r²SCAN run on Sn3Hf5B in P63/mcm finished: bulk modulus = 125 GPa
r2SCAN+rVV10 run on BiK3O4 in P-1 finished: bulk modulus = 40 GPa